Relaxed structures from a DFT study of interstitial W at the perfect 60° dislocation in Si (Fd-3m)

They can include metastable forms and reference structures, such as a clean host or a free molecule. Learned potentials proposed many of the starting structures, and made any amorphous part.

The defect in the dipole's cell (Si576W, charge +1, net moment 1 μB), relaxed in r2SCAN:
577
Lattice="18.2425 -18.9558 -1.0481 21.6862 18.9558 0.6063 0 0 15.3992" pbc="T T T"
Si 25.99 0.489 -0.155
Si 17.625 -2.763 -0.065
Si 23.801 -0.364 -0.09
Si 19.82 -16.2 0.009
Si 22.106 -15.402 0.021
Si 20.053 -6.71 0.048
Si 22.266 -5.904 0.049
Si 15.476 -3.598 0.003
Si 22.115 -3.531 -0.042
Si 24.335 -2.721 0.046
Si 15.481 -15.429 0.067
Si 15.636 -13.077 0.135
Si 22.272 -13.033 0.069
Si 24.546 -12.272 0.109
Si 17.843 -12.245 0.087
Si 17.891 -9.884 0.104
Si 24.591 -9.876 0.105
Si 20.104 -9.077 0.08
Si 13.498 -6.832 0.143
Si 26.851 -6.652 0.13
Si 15.64 -5.95 0.084
Si 11.298 -3.179 0.141
Si 13.538 -9.15 0.174
Si 26.849 -9.081 0.162
Si 29.1 -5.759 0.186
Si 29.097 -3.306 0.156
Si 11.338 -9.879 0.343
Si 10.893 -0.931 0.328
Si 31.544 -2.628 0.355
Si 9.127 -6.141 0.481
Si 38.794 -0.424 0.512
Si 32.233 -0.321 0.464
Si 34.508 0.401 0.525
Si 6.912 -6.781 0.604
Si 9.143 -3.856 0.587
Si 34.947 2.737 0.732
Si 4.99 -2.746 0.755
Si 30.791 3.846 0.903
Si 33.023 6.771 0.882
Si 5.434 -0.411 0.968
Si 7.709 0.31 1.036
Si 1.145 0.413 0.973
Si 30.807 6.131 1.005
Si 8.399 2.619 1.131
Si 28.596 9.869 1.142
Si 29.054 0.913 1.224
Si 10.842 3.287 1.338
Si 10.842 5.741 1.293
Si 26.435 6.825 1.342
Si 13.088 9.059 1.312
Si 26.396 9.142 1.31
Si 24.302 13.069 1.349
Si 28.635 3.168 1.351
Si 17.678 5.91 1.428
Si 24.292 5.948 1.398
Si 13.094 6.633 1.356
Si 19.89 6.704 1.424
Si 19.839 9.069 1.396
Si 15.344 9.861 1.371
Si 22.047 9.879 1.375
Si 22.096 12.239 1.394
Si 15.392 12.256 1.37
Si 17.665 13.021 1.411
Si 24.457 15.42 1.418
Si 15.625 2.723 1.49
Si 22.306 2.769 1.54
Si 17.834 3.545 1.508
Si 24.456 3.598 1.485
Si 17.832 15.389 1.462
Si 20.117 16.189 1.475
Si 13.98 -0.459 1.669
Si 20.533 -0.419 1.723
Si 16.12 0.387 1.657
Si 27.184 -0.312 1.77
Si 22.701 0.432 1.811
Si 18.756 -15.397 1.945
Si 18.753 -3.566 1.876
Si 14.376 -2.809 1.923
Si 20.939 -2.763 1.866
Si 16.519 -16.236 1.97
Si 18.928 -13.037 2.001
Si 21.167 -12.237 1.995
Si 21.219 -9.868 2.003
Si 16.795 -9.096 2.035
Si 23.457 -9.079 2.019
Si 16.737 -6.743 2.009
Si 23.422 -6.698 1.982
Si 18.921 -5.926 1.965
Si 25.661 -5.895 2.03
Si 12.363 -3.907 2.045
Si 25.581 -3.514 1.956
Si 27.806 -2.617 2.021
Si 14.577 -12.259 2.068
Si 14.611 -9.922 2.095
Si 27.976 -9.925 2.108
Si 30.233 -6.624 2.137
Si 12.434 -6.189 2.121
Si 32.522 -5.882 2.244
Si 10.236 -9.161 2.306
Si 32.643 -3.496 2.285
Si 34.99 -2.762 2.349
Si 31.188 0.716 2.297
Si 10.229 -6.861 2.366
Si 35.506 -0.431 2.442
Si 8.124 -2.95 2.546
Si 37.773 0.382 2.457
Si 5.864 -5.961 2.552
Si 5.937 -3.635 2.648
Si 33.959 3.62 2.676
Si 10.847 -0.898 2.773
Si 31.755 2.946 2.77
Si 34.057 5.949 2.778
Si 2.188 -0.397 2.898
Si 4.477 0.405 2.936
Si 8.569 -0.668 2.957
Si 4.951 2.743 2.993
Si 29.715 6.832 2.98
Si 29.696 9.134 3.038
Si 7.299 3.464 3.058
Si 7.419 5.855 3.09
Si 27.548 6.055 3.247
Si 9.709 6.595 3.193
Si 11.964 9.898 3.219
Si 25.307 9.94 3.228
Si 12.15 2.622 3.318
Si 14.287 5.875 3.301
Si 16.521 6.69 3.34
Si 23.187 6.736 3.321
Si 16.483 9.07 3.305
Si 23.135 9.089 3.296
Si 18.721 9.859 3.32
Si 18.774 12.228 3.332
Si 25.343 12.266 3.26
Si 21.014 13.03 3.33
Si 25.559 2.797 3.419
Si 14.397 3.493 3.378
Si 21.171 3.565 3.45
Si 27.643 3.731 3.382
Si 21.005 5.923 3.361
Si 21.189 15.39 3.389
Si 23.433 16.221 3.371
Si 12.693 0.304 3.498
Si 18.991 2.749 3.458
Si 17.223 -0.425 3.626
Si 19.386 0.404 3.624
Si 23.939 -0.405 3.716
Si 26.094 0.488 3.69
Si 15.486 -3.602 3.849
Si 22.111 -3.559 3.809
Si 17.634 -2.767 3.792
Si 24.33 -2.753 3.834
Si 19.82 -16.196 3.859
Si 15.466 -15.43 3.904
Si 22.103 -15.395 3.87
Si 22.27 -13.029 3.918
Si 17.839 -12.251 3.935
Si 20.099 -9.086 3.927
Si 20.048 -6.721 3.893
Si 15.639 -5.956 3.939
Si 22.262 -5.926 3.894
Si 11.219 -2.998 3.853
Si 15.629 -13.076 3.973
Si 24.544 -12.268 3.955
Si 17.887 -9.891 3.953
Si 24.593 -9.875 3.953
Si 26.851 -9.085 4.015
Si 13.511 -6.872 4.048
Si 26.848 -6.662 3.972
Si 29.096 -5.77 4.034
Si 29.096 -3.321 3.994
Si 13.543 -9.182 4.053
Si 11.336 -9.903 4.198
Si 31.515 -2.643 4.195
Si 32.076 -0.308 4.225
Si 9.135 -6.096 4.319
Si 34.414 0.41 4.333
Si 6.921 -6.754 4.446
Si 9.134 -3.797 4.41
Si 38.806 -0.43 4.368
Si 5.014 -2.747 4.622
Si 34.924 2.736 4.566
Si 33.014 6.745 4.739
Si 1.133 0.419 4.818
Si 30.8 3.788 4.777
Si 5.535 -0.422 4.858
Si 30.8 6.087 4.867
Si 7.88 0.289 4.975
Si 8.433 2.624 4.992
Si 28.599 9.894 4.986
Si 10.849 5.744 5.146
Si 26.423 6.862 5.135
Si 26.393 9.173 5.13
Si 10.858 3.294 5.197
Si 24.295 5.947 5.238
Si 13.099 6.632 5.207
Si 13.091 9.057 5.163
Si 19.834 9.078 5.249
Si 15.346 9.857 5.223
Si 22.046 9.883 5.227
Si 15.395 12.25 5.223
Si 22.096 12.243 5.248
Si 24.307 13.067 5.211
Si 15.609 2.725 5.338
Si 28.717 2.984 5.331
Si 24.447 3.592 5.328
Si 17.672 5.91 5.281
Si 19.881 6.715 5.279
Si 17.668 13.014 5.262
Si 17.837 15.379 5.314
Si 24.472 15.421 5.282
Si 20.118 16.185 5.324
Si 22.303 2.756 5.382
Si 17.822 3.542 5.36
Si 13.844 -0.503 5.494
Si 16.011 0.378 5.495
Si 20.55 -0.418 5.556
Si 22.71 0.411 5.567
Si 18.76 -3.574 5.728
Si 20.944 -2.764 5.712
Si 27.253 -0.326 5.675
Si 16.504 -16.233 5.814
Si 18.748 -15.402 5.795
Si 21.163 -12.242 5.846
Si 23.416 -6.711 5.831
Si 18.927 -5.932 5.814
Si 12.287 -3.739 5.807
Si 25.545 -3.521 5.788
Si 14.373 -2.812 5.758
Si 18.922 -13.042 5.851
Si 14.592 -12.275 5.924
Si 21.214 -9.874 5.853
Si 16.799 -9.096 5.885
Si 23.454 -9.09 5.869
Si 16.744 -6.742 5.859
Si 12.384 -6.063 5.936
Si 25.653 -5.902 5.871
Si 27.789 -2.645 5.859
Si 14.627 -9.95 5.955
Si 27.979 -9.928 5.956
Si 30.236 -6.622 5.984
Si 10.238 -9.144 6.146
Si 32.522 -5.875 6.09
Si 32.646 -3.484 6.126
Si 10.219 -6.841 6.205
Si 34.99 -2.757 6.191
Si 31.375 0.655 6.231
Si 35.466 -0.421 6.254
Si 37.752 0.385 6.289
Si 5.881 -5.956 6.409
Si 8.186 -2.95 6.42
Si 29.096 0.88 6.402
Si 5.982 -3.626 6.513
Si 33.999 3.624 6.538
Si 31.813 2.937 6.639
Si 34.071 5.95 6.633
Si 2.168 -0.393 6.73
Si 4.438 0.417 6.747
Si 4.95 2.748 6.835
Si 29.706 6.851 6.818
Si 8.77 -0.726 6.915
Si 7.298 3.478 6.898
Si 7.418 5.865 6.935
Si 29.699 9.151 6.878
Si 9.71 6.597 7.043
Si 27.571 3.894 7.137
Si 27.501 6.177 7.061
Si 23.14 9.09 7.144
Si 11.966 9.9 7.069
Si 25.325 9.915 7.087
Si 25.361 12.251 7.116
Si 12.153 2.591 7.179
Si 14.394 3.482 7.236
Si 14.283 5.867 7.156
Si 21.009 5.928 7.205
Si 16.516 6.686 7.194
Si 23.195 6.737 7.166
Si 16.48 9.066 7.158
Si 18.717 9.858 7.175
Si 18.77 12.225 7.187
Si 21.008 13.029 7.181
Si 21.18 15.388 7.239
Si 23.417 16.226 7.215
Si 18.991 2.749 7.305
Si 25.56 2.795 7.251
Si 21.167 3.572 7.281
Si 17.22 -0.419 7.444
Si 12.756 0.278 7.425
Si 19.396 0.402 7.449
Si 23.83 -0.409 7.528
Si 25.962 0.444 7.494
Si 17.616 -2.762 7.627
Si 19.82 -16.201 7.709
Si 22.106 -15.403 7.721
Si 20.045 -6.726 7.745
Si 22.257 -5.931 7.74
Si 15.469 -3.599 7.7
Si 22.105 -3.566 7.658
Si 24.316 -2.752 7.673
Si 15.479 -15.433 7.767
Si 15.633 -13.082 7.834
Si 22.272 -13.035 7.768
Si 17.839 -12.251 7.787
Si 24.546 -12.274 7.808
Si 17.886 -9.892 7.804
Si 24.593 -9.88 7.804
Si 20.098 -9.088 7.778
Si 13.495 -6.834 7.842
Si 26.851 -6.667 7.81
Si 15.637 -5.952 7.782
Si 29.106 -3.315 7.832
Si 11.298 -3.179 7.841
Si 13.536 -9.152 7.873
Si 26.853 -9.088 7.86
Si 29.1 -5.767 7.882
Si 11.337 -9.882 8.042
Si 10.894 -0.93 8.029
Si 31.542 -2.637 8.05
Si 9.127 -6.142 8.181
Si 38.793 -0.425 8.215
Si 32.229 -0.327 8.152
Si 34.503 0.397 8.22
Si 6.912 -6.782 8.304
Si 9.143 -3.856 8.287
Si 34.945 2.733 8.431
Si 4.99 -2.745 8.455
Si 30.788 3.84 8.598
Si 33.02 6.768 8.58
Si 5.434 -0.41 8.668
Si 7.71 0.31 8.737
Si 1.144 0.413 8.674
Si 30.805 6.126 8.703
Si 29.045 0.906 8.845
Si 8.399 2.619 8.831
Si 28.595 9.868 8.841
Si 28.634 3.153 9.039
Si 10.842 3.287 9.04
Si 10.842 5.74 8.994
Si 26.435 6.821 9.037
Si 13.089 9.057 9.013
Si 26.396 9.139 9.008
Si 24.301 13.07 9.049
Si 17.677 5.911 9.131
Si 24.292 5.945 9.091
Si 13.095 6.631 9.058
Si 19.887 6.71 9.129
Si 19.836 9.074 9.1
Si 15.344 9.859 9.073
Si 22.046 9.882 9.074
Si 22.095 12.24 9.094
Si 15.392 12.254 9.072
Si 17.665 13.02 9.113
Si 24.456 15.421 9.118
Si 15.624 2.723 9.194
Si 22.29 2.78 9.22
Si 17.832 3.546 9.213
Si 24.447 3.592 9.161
Si 17.83 15.388 9.166
Si 20.116 16.189 9.177
Si 13.979 -0.459 9.374
Si 20.534 -0.416 9.425
Si 27.188 -0.32 9.426
Si 16.119 0.387 9.364
Si 22.696 0.448 9.414
Si 20.917 -2.766 9.547
Si 18.755 -15.399 9.646
Si 18.737 -3.57 9.566
Si 25.573 -3.53 9.598
Si 14.375 -2.81 9.623
Si 16.518 -16.237 9.671
Si 18.926 -13.039 9.701
Si 21.166 -12.24 9.694
Si 21.216 -9.872 9.702
Si 16.792 -9.099 9.734
Si 23.455 -9.085 9.717
Si 16.732 -6.747 9.707
Si 23.418 -6.705 9.676
Si 18.915 -5.93 9.659
Si 25.658 -5.906 9.704
Si 12.362 -3.909 9.745
Si 27.793 -2.622 9.686
Si 14.573 -12.262 9.767
Si 14.607 -9.926 9.794
Si 27.976 -9.926 9.807
Si 30.231 -6.623 9.834
Si 12.432 -6.192 9.821
Si 32.52 -5.883 9.945
Si 10.231 -9.167 10.005
Si 32.635 -3.496 9.986
Si 31.164 0.711 9.971
Si 10.226 -6.866 10.066
Si 34.984 -2.761 10.051
Si 35.496 -0.43 10.142
Si 8.125 -2.95 10.246
Si 37.767 0.382 10.158
Si 5.864 -5.961 10.252
Si 5.938 -3.635 10.348
Si 33.951 3.615 10.374
Si 10.847 -0.898 10.474
Si 31.746 2.935 10.464
Si 34.052 5.944 10.476
Si 2.188 -0.397 10.599
Si 4.477 0.406 10.636
Si 8.569 -0.669 10.657
Si 4.951 2.743 10.693
Si 29.707 6.819 10.677
Si 29.691 9.125 10.737
Si 7.298 3.464 10.758
Si 7.419 5.855 10.79
Si 27.538 6.037 10.942
Si 9.708 6.594 10.896
Si 11.963 9.898 10.919
Si 25.308 9.938 10.927
Si 12.15 2.622 11.02
Si 14.287 5.875 11.004
Si 16.521 6.69 11.043
Si 23.188 6.736 11.014
Si 16.483 9.07 11.008
Si 23.135 9.089 10.992
Si 18.721 9.86 11.024
Si 18.774 12.228 11.035
Si 25.344 12.264 10.96
Si 21.013 13.03 11.031
Si 25.52 2.783 11.106
Si 14.397 3.492 11.082
Si 21.177 3.56 11.144
Si 27.621 3.703 11.064
Si 21.007 5.92 11.062
Si 21.189 15.39 11.09
Si 23.433 16.221 11.072
Si 12.692 0.304 11.2
Si 18.996 2.747 11.161
Si 17.231 -0.425 11.332
Si 23.945 -0.443 11.293
Si 19.399 0.401 11.327
Si 24.273 -2.767 11.409
Si 26.157 0.499 11.359
Si 15.486 -3.603 11.549
Si 22.066 -3.557 11.488
Si 17.633 -2.768 11.49
Si 19.819 -16.196 11.559
Si 15.463 -15.431 11.603
Si 22.102 -15.395 11.57
Si 22.269 -13.029 11.618
Si 17.838 -12.252 11.634
Si 20.097 -9.087 11.624
Si 20.041 -6.722 11.588
Si 15.638 -5.958 11.638
Si 22.253 -5.922 11.58
Si 11.22 -2.999 11.554
Si 15.627 -13.077 11.672
Si 24.544 -12.268 11.656
Si 17.885 -9.891 11.652
Si 24.59 -9.875 11.652
Si 26.848 -9.084 11.714
Si 13.509 -6.874 11.747
Si 26.847 -6.656 11.653
Si 29.091 -5.762 11.73
Si 29.067 -3.31 11.674
Si 13.54 -9.185 11.753
Si 11.333 -9.907 11.897
Si 31.498 -2.638 11.895
Si 32.05 -0.302 11.911
Si 9.136 -6.097 12.018
Si 34.398 0.411 12.031
Si 6.922 -6.755 12.145
Si 9.135 -3.798 12.11
Si 38.803 -0.43 12.068
Si 5.015 -2.747 12.321
Si 34.92 2.736 12.264
Si 33.009 6.739 12.438
Si 1.132 0.419 12.518
Si 30.787 3.779 12.471
Si 5.535 -0.422 12.558
Si 30.793 6.079 12.565
Si 7.88 0.289 12.674
Si 8.433 2.625 12.692
Si 28.599 9.892 12.685
Si 10.848 5.745 12.848
Si 26.427 6.859 12.833
Si 26.394 9.17 12.828
Si 10.857 3.295 12.898
Si 24.295 5.958 12.933
Si 13.098 6.634 12.909
Si 13.09 9.059 12.864
Si 15.345 9.859 12.924
Si 22.048 9.88 12.926
Si 22.097 12.241 12.947
Si 15.393 12.252 12.924
Si 24.308 13.065 12.91
Si 15.613 2.723 13.039
Si 28.691 2.992 13.029
Si 24.455 3.609 13.022
Si 17.674 5.908 12.981
Si 19.886 6.708 12.981
Si 19.836 9.073 12.951
Si 17.666 13.015 12.963
Si 17.834 15.381 13.014
Si 24.472 15.42 12.982
Si 20.116 16.185 13.024
Si 22.33 2.744 13.067
Si 17.827 3.54 13.062
Si 13.846 -0.505 13.195
Si 16.014 0.375 13.196
Si 20.583 -0.427 13.254
Si 27.427 -0.271 13.288
Si 22.757 0.397 13.282
Si 18.758 -3.572 13.429
Si 20.943 -2.767 13.411
W 25.212 -1.178 13.394
Si 16.503 -16.232 13.513
Si 18.747 -15.402 13.494
Si 21.162 -12.242 13.546
Si 23.387 -6.708 13.528
Si 18.93 -5.929 13.513
Si 12.29 -3.739 13.508
Si 25.544 -3.583 13.471
Si 14.377 -2.813 13.46
Si 18.922 -13.041 13.551
Si 14.593 -12.273 13.623
Si 21.211 -9.873 13.553
Si 16.8 -9.094 13.585
Si 23.45 -9.09 13.569
Si 16.746 -6.74 13.559
Si 12.385 -6.064 13.637
Si 25.635 -5.945 13.569
Si 27.795 -2.66 13.576
Si 14.628 -9.947 13.654
Si 27.977 -9.92 13.657
Si 30.231 -6.612 13.683
Si 10.237 -9.146 13.846
Si 32.519 -5.869 13.789
Si 32.638 -3.477 13.825
Si 10.219 -6.843 13.905
Si 34.985 -2.755 13.89
Si 31.398 0.665 13.938
Si 35.458 -0.418 13.952
Si 37.748 0.386 13.988
Si 5.881 -5.957 14.107
Si 8.186 -2.95 14.119
Si 5.982 -3.627 14.212
Si 29.133 0.943 14.201
Si 34.001 3.629 14.237
Si 31.811 2.952 14.338
Si 34.072 5.954 14.332
Si 2.168 -0.393 14.428
Si 4.438 0.417 14.446
Si 4.95 2.748 14.534
Si 29.705 6.848 14.518
Si 8.77 -0.726 14.615
Si 7.298 3.479 14.598
Si 7.418 5.866 14.635
Si 29.698 9.149 14.578
Si 9.708 6.601 14.743
Si 27.561 3.895 14.849
Si 27.498 6.178 14.765
Si 23.141 9.087 14.844
Si 11.964 9.906 14.768
Si 25.326 9.912 14.786
Si 25.362 12.249 14.815
Si 12.153 2.591 14.878
Si 14.394 3.482 14.934
Si 14.284 5.867 14.855
Si 21.018 5.908 14.903
Si 16.517 6.685 14.892
Si 23.198 6.733 14.867
Si 16.481 9.066 14.857
Si 18.718 9.857 14.874
Si 18.771 12.225 14.885
Si 21.009 13.027 14.88
Si 21.181 15.387 14.938
Si 23.418 16.225 14.914
Si 19 2.744 15.003
Si 25.534 2.811 14.956
Si 21.187 3.542 14.983
Si 17.23 -0.421 15.139
Si 12.755 0.277 15.122
Si 19.411 0.399 15.143
